Relaxed structures from a DFT study of Ir(acac)3 adsorbed on Ir(211) precovered with 2.2 B per nm²

They can include metastable forms and reference structures, such as a clean host or a free molecule. Learned potentials proposed many of the starting structures, and made any amorphous part.

A slab (B4Ir120), relaxed in rev-vdW-DF2 with the first 60 atoms held:
124
Lattice="13.643 0 0 -2.7286 13.3674 0 0 0 25" pbc="T T F"
Ir 6.822 0 6
Ir -0.273 1.337 6
Ir 6.276 2.674 6
Ir -0.819 4.01 6
Ir 5.73 5.347 6
Ir -1.364 6.684 6
Ir 5.184 8.02 6
Ir -1.91 9.357 6
Ir 4.639 10.694 6
Ir -2.456 12.031 6
Ir 2.183 0.446 6.788
Ir 8.732 1.782 6.788
Ir 1.637 3.119 6.788
Ir 8.186 4.456 6.788
Ir 1.091 5.792 6.788
Ir 7.64 7.129 6.788
Ir 0.546 8.466 6.788
Ir 7.094 9.803 6.788
Ir 0 11.139 6.788
Ir 6.549 12.476 6.788
Ir 11.187 0.891 7.575
Ir 4.093 2.228 7.575
Ir 10.642 3.565 7.575
Ir 3.547 4.901 7.575
Ir 10.096 6.238 7.575
Ir 3.002 7.575 7.575
Ir 9.55 8.912 7.575
Ir 2.456 10.248 7.575
Ir 9.004 11.585 7.575
Ir 1.91 12.922 7.575
Ir 0 0 8.363
Ir 6.549 1.337 8.363
Ir -0.546 2.674 8.363
Ir 6.003 4.01 8.363
Ir -1.091 5.347 8.363
Ir 5.457 6.684 8.363
Ir -1.637 8.02 8.363
Ir 4.912 9.357 8.363
Ir -2.183 10.694 8.363
Ir 4.366 12.031 8.363
Ir 9.004 0.446 9.151
Ir 1.91 1.782 9.151
Ir 8.459 3.119 9.151
Ir 1.364 4.456 9.151
Ir 7.913 5.792 9.151
Ir 0.819 7.129 9.151
Ir 7.367 8.466 9.151
Ir 0.273 9.803 9.151
Ir 6.822 11.139 9.151
Ir -0.273 12.476 9.151
Ir 4.366 0.891 9.938
Ir 10.914 2.228 9.938
Ir 3.82 3.565 9.938
Ir 10.369 4.901 9.938
Ir 3.274 6.238 9.938
Ir 9.823 7.575 9.938
Ir 2.729 8.912 9.938
Ir 9.277 10.248 9.938
Ir 2.183 11.585 9.938
Ir 8.732 12.922 9.938
Ir 13.344 1.335 10.707
Ir 6.249 2.668 10.707
Ir 12.793 4.009 10.71
Ir 5.698 5.342 10.699
Ir 12.25 6.676 10.709
Ir 5.158 8.019 10.707
Ir 11.706 9.352 10.707
Ir 4.607 10.692 10.71
Ir 11.156 12.026 10.699
Ir 4.064 13.36 10.709
Ir 2.135 0.44 11.474
Ir 8.688 1.773 11.473
Ir 1.596 3.109 11.469
Ir 8.142 4.446 11.457
Ir 1.055 5.786 11.461
Ir 7.592 7.124 11.474
Ir 0.502 8.457 11.474
Ir 7.053 9.792 11.469
Ir -0.044 11.13 11.457
Ir 6.512 12.469 11.461
Ir 11.171 0.889 12.236
Ir 4.07 2.221 12.236
Ir 2.985 7.573 12.236
Ir 9.527 8.905 12.236
Ir 10.633 3.562 12.263
Ir 3.541 4.901 12.259
Ir 10.099 6.239 12.262
Ir 2.446 10.245 12.263
Ir 8.998 11.585 12.26
Ir 1.913 12.923 12.262
Ir 12.545 5.348 13.13
Ir 4.359 12.032 13.13
Ir 6.599 1.308 13.185
Ir -0.522 2.697 13.174
Ir 6.021 4.044 13.163
Ir 5.506 6.658 13.187
Ir -1.587 7.992 13.186
Ir 4.936 9.381 13.173
Ir -2.165 10.728 13.163
Ir -2.679 13.342 13.187
Ir 9.013 0.428 13.803
Ir 1.933 1.797 13.817
Ir 8.462 3.132 13.794
Ir 1.316 4.459 13.775
Ir 7.92 5.776 13.787
Ir 0.827 7.111 13.803
Ir 7.391 8.481 13.817
Ir 0.275 9.816 13.796
Ir 6.773 11.142 13.775
Ir -0.266 12.46 13.787
B 12.637 1.182 14.533
B 5.537 2.523 14.52
Ir 10.288 4.886 14.51
B 4.45 7.866 14.53
B 10.996 9.207 14.521
Ir 2.102 11.57 14.509
Ir 4.299 0.835 14.557
Ir 10.825 2.238 14.552
Ir 3.728 3.592 14.555
Ir 3.198 6.178 14.554
Ir 9.756 7.519 14.557
Ir 2.639 8.921 14.552
Ir 9.186 10.276 14.555
Ir 8.657 12.862 14.554

A slab (B4Ir120), relaxed in rev-vdW-DF2 with the first 60 atoms held:
124
Lattice="13.643 0 0 -2.7286 13.3674 0 0 0 25" pbc="T T F"
Ir 6.822 0 6
Ir -0.273 1.337 6
Ir 6.276 2.674 6
Ir -0.819 4.01 6
Ir 5.73 5.347 6
Ir -1.364 6.684 6
Ir 5.184 8.02 6
Ir -1.91 9.357 6
Ir 4.639 10.694 6
Ir -2.456 12.031 6
Ir 2.183 0.446 6.788
Ir 8.732 1.782 6.788
Ir 1.637 3.119 6.788
Ir 8.186 4.456 6.788
Ir 1.091 5.792 6.788
Ir 7.64 7.129 6.788
Ir 0.546 8.466 6.788
Ir 7.094 9.803 6.788
Ir 0 11.139 6.788
Ir 6.549 12.476 6.788
Ir 11.187 0.891 7.575
Ir 4.093 2.228 7.575
Ir 10.642 3.565 7.575
Ir 3.547 4.901 7.575
Ir 10.096 6.238 7.575
Ir 3.002 7.575 7.575
Ir 9.55 8.912 7.575
Ir 2.456 10.248 7.575
Ir 9.004 11.585 7.575
Ir 1.91 12.922 7.575
Ir 0 0 8.363
Ir 6.549 1.337 8.363
Ir -0.546 2.674 8.363
Ir 6.003 4.01 8.363
Ir -1.091 5.347 8.363
Ir 5.457 6.684 8.363
Ir -1.637 8.02 8.363
Ir 4.912 9.357 8.363
Ir -2.183 10.694 8.363
Ir 4.366 12.031 8.363
Ir 9.004 0.446 9.151
Ir 1.91 1.782 9.151
Ir 8.459 3.119 9.151
Ir 1.364 4.456 9.151
Ir 7.913 5.792 9.151
Ir 0.819 7.129 9.151
Ir 7.367 8.466 9.151
Ir 0.273 9.803 9.151
Ir 6.822 11.139 9.151
Ir -0.273 12.476 9.151
Ir 4.366 0.891 9.938
Ir 10.914 2.228 9.938
Ir 3.82 3.565 9.938
Ir 10.369 4.901 9.938
Ir 3.274 6.238 9.938
Ir 9.823 7.575 9.938
Ir 2.729 8.912 9.938
Ir 9.277 10.248 9.938
Ir 2.183 11.585 9.938
Ir 8.732 12.922 9.938
Ir 13.343 1.333 10.708
Ir 6.246 2.671 10.71
Ir 12.796 4.009 10.706
Ir 5.703 5.339 10.708
Ir 12.251 6.677 10.708
Ir 5.159 8.017 10.706
Ir 11.705 9.352 10.707
Ir 4.604 10.687 10.702
Ir 11.156 12.025 10.702
Ir 4.067 13.364 10.706
Ir 8.15 4.449 11.45
Ir 2.137 0.438 11.473
Ir 8.69 1.771 11.473
Ir 1.596 3.11 11.457
Ir 1.053 5.787 11.464
Ir 7.596 7.124 11.475
Ir 0.504 8.458 11.47
Ir 7.052 9.792 11.469
Ir -0.043 11.131 11.469
Ir 6.504 12.47 11.47
Ir 11.163 0.89 12.236
Ir 2.988 7.569 12.235
Ir 9.525 8.904 12.235
Ir 1.897 12.922 12.236
Ir 4.088 2.228 12.263
Ir 10.642 3.566 12.261
Ir 3.548 4.904 12.259
Ir 10.097 6.238 12.261
Ir 2.439 10.245 12.262
Ir 9.004 11.585 12.263
Ir 5.989 4.007 13.126
Ir -1.089 5.344 13.137
Ir 6.585 1.375 13.18
Ir -0.53 2.708 13.163
Ir 5.504 6.657 13.185
Ir -1.595 7.981 13.175
Ir 4.94 9.385 13.174
Ir -2.155 10.737 13.174
Ir 4.405 12.013 13.172
Ir -2.676 13.346 13.185
Ir 9.032 0.449 13.818
Ir 1.913 1.805 13.796
Ir 8.435 3.143 13.783
Ir 1.344 4.451 13.78
Ir 7.904 5.761 13.782
Ir 0.826 7.121 13.803
Ir 7.393 8.473 13.818
Ir 0.254 9.794 13.79
Ir 6.802 11.134 13.781
Ir -0.246 12.477 13.81
B 12.633 1.194 14.525
Ir 3.727 3.558 14.507
Ir 10.278 4.883 14.508
B 4.454 7.863 14.531
B 11.006 9.2 14.519
B 3.367 13.224 14.534
Ir 4.284 0.912 14.556
Ir 10.823 2.253 14.554
Ir 3.197 6.182 14.554
Ir 9.751 7.516 14.553
Ir 2.642 8.927 14.553
Ir 9.198 10.273 14.557
Ir 2.119 11.531 14.556
Ir 8.669 12.863 14.558

A slab (B4Ir120), relaxed in rev-vdW-DF2 with the first 60 atoms held:
124
Lattice="13.643 0 0 -2.7286 13.3674 0 0 0 25" pbc="T T F"
Ir 6.822 0 6
Ir -0.273 1.337 6
Ir 6.276 2.674 6
Ir -0.819 4.01 6
Ir 5.73 5.347 6
Ir -1.364 6.684 6
Ir 5.184 8.02 6
Ir -1.91 9.357 6
Ir 4.639 10.694 6
Ir -2.456 12.031 6
Ir 2.183 0.446 6.788
Ir 8.732 1.782 6.788
Ir 1.637 3.119 6.788
Ir 8.186 4.456 6.788
Ir 1.091 5.792 6.788
Ir 7.64 7.129 6.788
Ir 0.546 8.466 6.788
Ir 7.094 9.803 6.788
Ir 0 11.139 6.788
Ir 6.549 12.476 6.788
Ir 11.187 0.891 7.575
Ir 4.093 2.228 7.575
Ir 10.642 3.565 7.575
Ir 3.547 4.901 7.575
Ir 10.096 6.238 7.575
Ir 3.002 7.575 7.575
Ir 9.55 8.912 7.575
Ir 2.456 10.248 7.575
Ir 9.004 11.585 7.575
Ir 1.91 12.922 7.575
Ir 0 0 8.363
Ir 6.549 1.337 8.363
Ir -0.546 2.674 8.363
Ir 6.003 4.01 8.363
Ir -1.091 5.347 8.363
Ir 5.457 6.684 8.363
Ir -1.637 8.02 8.363
Ir 4.912 9.357 8.363
Ir -2.183 10.694 8.363
Ir 4.366 12.031 8.363
Ir 9.004 0.446 9.151
Ir 1.91 1.782 9.151
Ir 8.459 3.119 9.151
Ir 1.364 4.456 9.151
Ir 7.913 5.792 9.151
Ir 0.819 7.129 9.151
Ir 7.367 8.466 9.151
Ir 0.273 9.803 9.151
Ir 6.822 11.139 9.151
Ir -0.273 12.476 9.151
Ir 4.366 0.891 9.938
Ir 10.914 2.228 9.938
Ir 3.82 3.565 9.938
Ir 10.369 4.901 9.938
Ir 3.274 6.238 9.938
Ir 9.823 7.575 9.938
Ir 2.729 8.912 9.938
Ir 9.277 10.248 9.938
Ir 2.183 11.585 9.938
Ir 8.732 12.922 9.938
Ir 13.343 1.333 10.707
Ir 6.243 2.666 10.702
Ir 12.796 4.008 10.707
Ir 5.705 5.344 10.705
Ir 12.25 6.674 10.709
Ir 5.156 8.02 10.708
Ir 11.709 9.353 10.704
Ir 4.609 10.684 10.711
Ir 11.156 12.026 10.7
Ir 4.068 13.363 10.705
Ir 2.139 0.438 11.47
Ir 8.688 1.771 11.473
Ir 1.597 3.111 11.47
Ir 8.141 4.449 11.459
Ir 1.054 5.784 11.464
Ir 7.598 7.122 11.474
Ir 0.503 8.458 11.459
Ir 7.059 9.796 11.46
Ir -0.044 11.131 11.474
Ir 6.508 12.47 11.47
Ir 11.162 0.89 12.236
Ir 3.531 4.902 12.235
Ir 9.535 8.907 12.235
Ir 1.898 12.917 12.236
Ir 4.08 2.226 12.263
Ir 10.645 3.566 12.263
Ir 10.088 6.238 12.262
Ir 3.003 7.575 12.26
Ir 2.446 10.247 12.263
Ir 9.001 11.584 12.261
Ir -1.087 5.349 13.138
Ir 4.907 9.353 13.133
Ir 6.588 1.377 13.183
Ir -0.521 2.722 13.171
Ir 6.032 3.989 13.165
Ir 5.491 6.728 13.182
Ir -1.611 7.996 13.165
Ir -2.145 10.733 13.183
Ir 4.401 12.017 13.17
Ir -2.685 13.335 13.172
Ir 9.034 0.443 13.819
Ir 1.891 1.782 13.79
Ir 8.46 3.135 13.789
Ir 1.367 4.468 13.804
Ir 7.923 5.781 13.797
Ir 0.798 7.127 13.78
Ir 7.369 8.488 13.805
Ir 0.285 9.783 13.798
Ir 6.782 11.118 13.775
Ir -0.247 12.487 13.812
B 12.641 1.188 14.513
Ir 10.291 4.884 14.51
B 4.996 5.207 14.522
Ir 2.645 8.883 14.507
B 11.002 9.21 14.525
B 3.37 13.221 14.533
Ir 4.287 0.918 14.557
Ir 10.835 2.253 14.558
Ir 3.745 3.517 14.553
Ir 3.182 6.261 14.555
Ir 9.745 7.531 14.552
Ir 9.187 10.275 14.555
Ir 2.118 11.535 14.554
Ir 8.663 12.861 14.553

A slab (B4Ir120), relaxed in rev-vdW-DF2 with the first 60 atoms held:
124
Lattice="13.643 0 0 -2.7286 13.3674 0 0 0 25" pbc="T T F"
Ir 6.822 0 6
Ir -0.273 1.337 6
Ir 6.276 2.674 6
Ir -0.819 4.01 6
Ir 5.73 5.347 6
Ir -1.364 6.684 6
Ir 5.184 8.02 6
Ir -1.91 9.357 6
Ir 4.639 10.694 6
Ir -2.456 12.031 6
Ir 2.183 0.446 6.788
Ir 8.732 1.782 6.788
Ir 1.637 3.119 6.788
Ir 8.186 4.456 6.788
Ir 1.091 5.792 6.788
Ir 7.64 7.129 6.788
Ir 0.546 8.466 6.788
Ir 7.094 9.803 6.788
Ir 0 11.139 6.788
Ir 6.549 12.476 6.788
Ir 11.187 0.891 7.575
Ir 4.093 2.228 7.575
Ir 10.642 3.565 7.575
Ir 3.547 4.901 7.575
Ir 10.096 6.238 7.575
Ir 3.002 7.575 7.575
Ir 9.55 8.912 7.575
Ir 2.456 10.248 7.575
Ir 9.004 11.585 7.575
Ir 1.91 12.922 7.575
Ir 0 0 8.363
Ir 6.549 1.337 8.363
Ir -0.546 2.674 8.363
Ir 6.003 4.01 8.363
Ir -1.091 5.347 8.363
Ir 5.457 6.684 8.363
Ir -1.637 8.02 8.363
Ir 4.912 9.357 8.363
Ir -2.183 10.694 8.363
Ir 4.366 12.031 8.363
Ir 9.004 0.446 9.151
Ir 1.91 1.782 9.151
Ir 8.459 3.119 9.151
Ir 1.364 4.456 9.151
Ir 7.913 5.792 9.151
Ir 0.819 7.129 9.151
Ir 7.367 8.466 9.151
Ir 0.273 9.803 9.151
Ir 6.822 11.139 9.151
Ir -0.273 12.476 9.151
Ir 4.366 0.891 9.938
Ir 10.914 2.228 9.938
Ir 3.82 3.565 9.938
Ir 10.369 4.901 9.938
Ir 3.274 6.238 9.938
Ir 9.823 7.575 9.938
Ir 2.729 8.912 9.938
Ir 9.277 10.248 9.938
Ir 2.183 11.585 9.938
Ir 8.732 12.922 9.938
Ir 6.794 -0.001 10.703
Ir 13.347 1.333 10.706
Ir 6.248 2.671 10.717
Ir 12.794 4.004 10.698
Ir 5.705 5.343 10.714
Ir 12.253 6.678 10.703
Ir 5.157 8.011 10.707
Ir 11.705 9.354 10.705
Ir 4.613 10.688 10.704
Ir 11.152 12.024 10.703
Ir 2.138 0.437 11.463
Ir 8.696 1.776 11.458
Ir 1.594 3.108 11.466
Ir 8.155 4.451 11.46
Ir 1.046 5.786 11.464
Ir 7.607 7.122 11.472
Ir 0.496 8.459 11.485
Ir 7.054 9.795 11.468
Ir -0.044 11.129 11.472
Ir 6.506 12.47 11.468
Ir 11.172 0.89 12.239
Ir 10.071 6.231 12.241
Ir 9.527 8.908 12.241
Ir 2.437 10.247 12.23
Ir 4.091 2.23 12.258
Ir 10.631 3.56 12.261
Ir 3.555 4.902 12.256
Ir 3.001 7.574 12.258
Ir 8.985 11.586 12.266
Ir 1.915 12.924 12.256
Ir 6.54 1.325 13.134
Ir 5.987 4.014 13.137
Ir 5.461 6.687 13.141
Ir -0.505 2.711 13.177
Ir -1.043 5.312 13.167
Ir -1.566 8.032 13.226
Ir 4.944 9.326 13.168
Ir -2.14 10.739 13.176
Ir 4.385 12.082 13.169
Ir -2.689 13.355 13.171
Ir 8.996 0.466 13.799
Ir 1.954 1.787 13.809
Ir 8.368 3.101 13.76
Ir 1.404 4.46 13.802
Ir 7.866 5.769 13.789
Ir 0.865 7.114 13.81
Ir 7.344 8.451 13.795
Ir 0.327 9.828 13.831
Ir 6.781 11.136 13.781
Ir -0.266 12.494 13.793
Ir 4.306 0.87 14.51
B 12.605 1.193 14.511
Ir 3.765 3.555 14.509
Ir 3.225 6.223 14.512
B 11.529 6.44 14.524
B 10.965 9.276 14.535
B 3.938 10.558 14.529
Ir 10.796 2.252 14.551
Ir 10.25 4.824 14.551
Ir 9.752 7.561 14.605
Ir 2.686 8.866 14.559
Ir 9.16 10.273 14.557
Ir 2.122 11.62 14.562
Ir 8.639 12.871 14.552

A slab (B4C15H21Ir121O6), relaxed in rev-vdW-DF2 with the first 60 atoms held:
167
Lattice="13.643 0 0 -2.7286 13.3674 0 0 0 30" pbc="T T F"
Ir 6.822 0 6
Ir -0.273 1.337 6
Ir 6.276 2.674 6
Ir -0.819 4.01 6
Ir 5.73 5.347 6
Ir -1.364 6.684 6
Ir 5.184 8.02 6
Ir -1.91 9.357 6
Ir 4.639 10.694 6
Ir -2.456 12.031 6
Ir 2.183 0.446 6.788
Ir 8.732 1.782 6.788
Ir 1.637 3.119 6.788
Ir 8.186 4.456 6.788
Ir 1.091 5.792 6.788
Ir 7.64 7.129 6.788
Ir 0.546 8.466 6.788
Ir 7.094 9.803 6.788
Ir 0 11.139 6.788
Ir 6.549 12.476 6.788
Ir 11.187 0.891 7.575
Ir 4.093 2.228 7.575
Ir 10.642 3.565 7.575
Ir 3.547 4.901 7.575
Ir 10.096 6.238 7.575
Ir 3.002 7.575 7.575
Ir 9.55 8.912 7.575
Ir 2.456 10.248 7.575
Ir 9.004 11.585 7.575
Ir 1.91 12.922 7.575
Ir 0 0 8.363
Ir 6.549 1.337 8.363
Ir -0.546 2.674 8.363
Ir 6.003 4.01 8.363
Ir -1.091 5.347 8.363
Ir 5.457 6.684 8.363
Ir -1.637 8.02 8.363
Ir 4.912 9.357 8.363
Ir -2.183 10.694 8.363
Ir 4.366 12.031 8.363
Ir 9.004 0.446 9.151
Ir 1.91 1.782 9.151
Ir 8.459 3.119 9.151
Ir 1.364 4.456 9.151
Ir 7.913 5.792 9.151
Ir 0.819 7.129 9.151
Ir 7.367 8.466 9.151
Ir 0.273 9.803 9.151
Ir 6.822 11.139 9.151
Ir -0.273 12.476 9.151
Ir 4.366 0.891 9.938
Ir 10.914 2.228 9.938
Ir 3.82 3.565 9.938
Ir 10.369 4.901 9.938
Ir 3.274 6.238 9.938
Ir 9.823 7.575 9.938
Ir 2.729 8.912 9.938
Ir 9.277 10.248 9.938
Ir 2.183 11.585 9.938
Ir 8.732 12.922 9.938
Ir 13.341 1.329 10.699
Ir 6.248 2.674 10.709
Ir 12.793 4.008 10.697
Ir 5.702 5.338 10.706
Ir 12.248 6.68 10.709
Ir 5.158 8.017 10.7
Ir 11.703 9.352 10.705
Ir 4.607 10.692 10.701
Ir 11.153 12.023 10.699
Ir 4.069 13.365 10.702
Ir 2.145 0.439 11.475
Ir 8.699 1.776 11.47
Ir 1.595 3.11 11.458
Ir 8.153 4.454 11.45
Ir 1.055 5.789 11.464
Ir 7.597 7.123 11.465
Ir 0.502 8.458 11.473
Ir 7.052 9.794 11.467
Ir -0.039 11.13 11.47
Ir 6.518 12.481 11.472
Ir 2.99 7.571 12.235
Ir 9.526 8.899 12.237
Ir 1.902 12.922 12.235
Ir 11.164 0.898 12.308
Ir 4.093 2.229 12.261
Ir 10.635 3.58 12.29
Ir 3.546 4.903 12.255
Ir 10.1 6.212 12.288
Ir 2.44 10.246 12.262
Ir 9.002 11.603 12.283
Ir -0.512 2.723 13.125
Ir 5.992 4.012 13.143
Ir -1.084 5.338 13.102
Ir -2.646 13.31 13.15
Ir 6.581 1.381 13.182
Ir 5.48 6.667 13.167
Ir -1.588 7.975 13.177
Ir 4.932 9.392 13.172
Ir -2.149 10.727 13.166
Ir 4.406 12.021 13.169
Ir 9.008 0.467 13.809
Ir 1.919 1.805 13.797
Ir 8.414 3.144 13.771
Ir 1.358 4.449 13.785
Ir 7.867 5.788 13.766
Ir 0.834 7.123 13.803
Ir 7.371 8.462 13.816
Ir 0.258 9.79 13.795
Ir 6.799 11.128 13.759
Ir -0.235 12.475 13.818
B 12.54 1.134 14.326
Ir 3.735 3.56 14.508
Ir 9.733 7.562 14.536
B 4.455 7.87 14.539
B 11.042 9.201 14.536
Ir 9.199 10.222 14.536
B 3.367 13.225 14.536
Ir 4.287 0.915 14.557
Ir 10.82 2.276 14.618
Ir 10.284 4.912 14.611
Ir 3.202 6.184 14.557
Ir 2.646 8.929 14.557
Ir 2.129 11.53 14.561
Ir 8.645 12.826 14.702
H -0.257 4.574 16.097
C 11.273 4.398 16.45
H 6.292 10.916 16.425
O 11.316 2.995 16.517
H 6.947 4.691 16.543
H -1.064 6.113 16.491
H 5.039 12.195 16.583
C 12.607 5.038 16.719
C 10.027 5.043 16.791
H 8.586 11.397 16.938
C 8.433 12.484 16.906
H -2.058 13.275 16.908
H 10.072 6.119 17
H 10.917 11.626 16.967
C 5.982 11.808 16.991
C 7.037 12.87 17.016
O 9.351 0.687 17.239
H 7.668 6.183 17.172
C 8.87 4.406 17.398
C 7.55 5.109 17.371
C 10.913 12.603 17.466
C 9.537 13.2 17.514
H -0.776 4.885 17.778
O 8.888 3.287 18.004
H 5.802 11.511 18.04
Ir 10.506 2.079 18.141
O 12.165 0.932 18.15
H 7.002 4.933 18.306
H -2.334 12.518 18.49
O 11.533 3.461 19.174
O 9.761 1.15 19.762
C 11.533 3.497 20.462
H 12.069 5.566 20.608
H -0.213 4.444 20.737
C 10.023 1.544 20.958
C 12.382 4.6 21.032
C 10.839 2.628 21.317
H 8.271 0.721 21.868
H 6.964 13.039 21.941
C 9.359 0.717 22.025
H 12.319 4.646 22.125
H 10.95 2.815 22.383
H 9.583 1.086 23.031

A slab (B4C15H21Ir121O6), relaxed in rev-vdW-DF2 with the first 60 atoms held:
167
Lattice="13.643 0 0 -2.7286 13.3674 0 0 0 30" pbc="T T F"
Ir 6.822 0 6
Ir -0.273 1.337 6
Ir 6.276 2.674 6
Ir -0.819 4.01 6
Ir 5.73 5.347 6
Ir -1.364 6.684 6
Ir 5.184 8.02 6
Ir -1.91 9.357 6
Ir 4.639 10.694 6
Ir -2.456 12.031 6
Ir 2.183 0.446 6.788
Ir 8.732 1.782 6.788
Ir 1.637 3.119 6.788
Ir 8.186 4.456 6.788
Ir 1.091 5.792 6.788
Ir 7.64 7.129 6.788
Ir 0.546 8.466 6.788
Ir 7.094 9.803 6.788
Ir 0 11.139 6.788
Ir 6.549 12.476 6.788
Ir 11.187 0.891 7.575
Ir 4.093 2.228 7.575
Ir 10.642 3.565 7.575
Ir 3.547 4.901 7.575
Ir 10.096 6.238 7.575
Ir 3.002 7.575 7.575
Ir 9.55 8.912 7.575
Ir 2.456 10.248 7.575
Ir 9.004 11.585 7.575
Ir 1.91 12.922 7.575
Ir 0 0 8.363
Ir 6.549 1.337 8.363
Ir -0.546 2.674 8.363
Ir 6.003 4.01 8.363
Ir -1.091 5.347 8.363
Ir 5.457 6.684 8.363
Ir -1.637 8.02 8.363
Ir 4.912 9.357 8.363
Ir -2.183 10.694 8.363
Ir 4.366 12.031 8.363
Ir 9.004 0.446 9.151
Ir 1.91 1.782 9.151
Ir 8.459 3.119 9.151
Ir 1.364 4.456 9.151
Ir 7.913 5.792 9.151
Ir 0.819 7.129 9.151
Ir 7.367 8.466 9.151
Ir 0.273 9.803 9.151
Ir 6.822 11.139 9.151
Ir -0.273 12.476 9.151
Ir 4.366 0.891 9.938
Ir 10.914 2.228 9.938
Ir 3.82 3.565 9.938
Ir 10.369 4.901 9.938
Ir 3.274 6.238 9.938
Ir 9.823 7.575 9.938
Ir 2.729 8.912 9.938
Ir 9.277 10.248 9.938
Ir 2.183 11.585 9.938
Ir 8.732 12.922 9.938
Ir 13.345 1.332 10.705
Ir 6.242 2.672 10.701
Ir 12.798 4.008 10.702
Ir 5.693 5.34 10.706
Ir 12.253 6.674 10.704
Ir 5.158 8.015 10.706
Ir 11.706 9.352 10.701
Ir 4.603 10.687 10.693
Ir 11.156 12.028 10.7
Ir 4.066 13.362 10.702
Ir 2.146 0.438 11.473
Ir 8.694 1.771 11.474
Ir 1.605 3.11 11.458
Ir 8.146 4.447 11.455
Ir 1.067 5.783 11.46
Ir 7.595 7.123 11.48
Ir 0.504 8.456 11.464
Ir 7.054 9.79 11.469
Ir -0.041 11.136 11.462
Ir 6.508 12.47 11.471
Ir 11.169 0.89 12.236
Ir 9.532 8.905 12.235
Ir 4.084 2.237 12.297
Ir 10.647 3.565 12.258
Ir 3.549 4.899 12.342
Ir 10.097 6.235 12.259
Ir 2.992 7.548 12.255
Ir 2.434 10.249 12.253
Ir 9.004 11.585 12.262
Ir 1.886 12.951 12.264
Ir 6.59 1.389 13.132
Ir 5.995 4.008 13.106
Ir -1.088 5.336 13.135
Ir 4.424 11.995 13.146
Ir -0.527 2.703 13.169
Ir 5.519 6.636 13.172
Ir -1.606 7.978 13.168
Ir 4.949 9.389 13.153
Ir -2.168 10.729 13.164
Ir -2.675 13.346 13.197
Ir 9.037 0.45 13.817
Ir 1.902 1.792 13.783
Ir 8.447 3.138 13.789
Ir 1.337 4.445 13.766
Ir 7.916 5.76 13.793
Ir 0.799 7.125 13.773
Ir 7.401 8.472 13.82
Ir 0.231 9.793 13.777
Ir 6.811 11.131 13.787
Ir -0.269 12.46 13.794
B 4.385 7.837 14.409
B 3.308 13.196 14.387
B 12.638 1.194 14.542
Ir 10.29 4.882 14.508
Ir 2.614 8.962 14.541
B 11.009 9.197 14.528
Ir 10.828 2.254 14.558
Ir 3.75 3.555 14.566
Ir 9.757 7.514 14.557
Ir 9.204 10.274 14.561
Ir 2.097 11.492 14.556
Ir 8.672 12.865 14.56
Ir 4.307 0.912 14.727
Ir 3.143 6.202 14.717
H 6.858 2.657 16.147
H 0.014 7.083 16.266
H -0.64 5.411 16.396
C 4.879 1.906 16.542
H -1.512 12.909 16.49
O 4.258 3.168 16.562
H 6.825 1.009 16.823
C 0.049 6.143 16.84
C 4.078 0.748 16.885
C 6.346 1.998 16.865
C 2.575 6.478 16.887
H 2.28 7.535 16.854
C 1.432 5.582 16.951
O 1.501 4.336 17.197
H 5.729 7.097 17.192
H 4.441 8.326 17.243
H -0.181 11.978 17.198
H 1.898 13.206 17.156
C -0.818 12.859 17.349
C 2.716 0.751 17.396
C 3.801 6.294 17.638
C 4.808 7.404 17.712
O 2.147 1.754 17.932
H 6.457 2.423 17.874
H -0.292 6.356 17.87
Ir 3.067 3.536 18.173
O 4.087 5.261 18.328
H -1.425 12.763 18.259
H 5.067 7.584 18.765
O 4.512 2.662 19.265
O 1.889 3.948 19.751
C 4.407 2.486 20.537
H 5.735 0.81 20.642
C 2.175 3.57 20.946
H 6.498 2.37 20.976
C 5.587 1.777 21.145
C 3.333 2.883 21.344
H 0.172 3.454 21.683
H 0.957 5.017 21.95
C 1.124 3.93 21.961
H 5.459 1.611 22.22
H 3.41 2.643 22.403
H 1.404 3.617 22.972
